Calculated properties

Task: estimate the r2SCAN result for Y2RuZn2 (C2/m, No. 12).
Answer: unscreened free-carrier plasma energy ħω_p 3.20 eV, unscreened plasma energy (minimum over polarisation directions) 2.66 eV, lowest plasmon excitation energy 13.27 eV, localised surface plasmon Q factor (−ε1/ε2) for 633 nm light 0.24, αs (opaque sample) 39 % and T_vis of a 10 nm film 26 %

Task: estimate the r2SCAN result for Pd6Sb2P (P-62m, No. 189).
Answer: unscreened free-carrier plasma energy ħω_p 4.51 eV, lowest plasmon excitation energy 16.24 eV, localised surface plasmon Q factor (−ε1/ε2) for 633 nm light 0.17, αs (opaque sample) 40 %, T_vis of a 10 nm film 26 % and width of the hyperbolic frequency range 0.00 eV

Task: estimate the r2SCAN result for Os3Sn7 (Im-3m, No. 229).
Answer: unscreened free-carrier plasma energy ħω_p 2.58 eV, lowest plasmon excitation energy 16.95 eV, αs (opaque sample) 52 %, T_vis of a 10 nm film 39 % and avg. Im ε_inter for λ from 800 to 2500 nm 29

Task: estimate the r2SCAN result for V4W3Ru (Pmmm, No. 47).
Answer: unscreened free-carrier plasma energy ħω_p 5.95 eV, unscreened plasma energy (minimum over polarisation directions) 5.74 eV, lowest plasmon excitation energy 12.10 eV, localised surface plasmon Q factor (−ε1/ε2) for 633 nm light 0.10, αs (opaque sample) 35 % and T_vis of a 10 nm film 15 %

Task: estimate the r2SCAN result for La2Ru3B5 (C2, No. 5).
Answer: unscreened free-carrier plasma energy ħω_p 1.97 eV, unscreened plasma energy (minimum over polarisation directions) 1.24 eV, lowest plasmon excitation energy 13.99 eV, αs (opaque sample) 51 %, T_vis of a 10 nm film 27 % and width of the hyperbolic frequency range 0.00 eV

Task: estimate the r2SCAN result for CaPdAl (P-62m).
Answer: unscreened free-carrier plasma energy ħω_p 4.44 eV, unscreened plasma energy (minimum over polarisation directions) 3.49 eV, lowest plasmon excitation energy 12.61 eV, localised surface plasmon Q factor (−ε1/ε2) for 633 nm light 0.88, αs (opaque sample) 35 % and T_vis of a 10 nm film 42 %

Q: What does r2SCAN give for Y2PtAg (P21/m, No. 11)?
A: The unscreened free-carrier plasma energy ħω_p is 3.61 eV, the unscreened plasma energy (minimum over polarisation directions) is 2.95 eV, the lowest plasmon excitation energy is 11.99 eV, the localised surface plasmon Q factor (−ε1/ε2) for 633 nm light is 0.52, the αs (opaque sample) is 39 % and the T_vis of a 10 nm film is 41 %.

Q: What does r2SCAN give for Pd5Ga2Al (Pbam, No. 55)?
A: The unscreened free-carrier plasma energy ħω_p is 3.77 eV, the unscreened plasma energy (minimum over polarisation directions) is 3.42 eV, the lowest plasmon excitation energy is 17.06 eV, the localised surface plasmon Q factor (−ε1/ε2) for 633 nm light is 0.44, the αs (opaque sample) is 35 % and the T_vis of a 10 nm film is 28 %.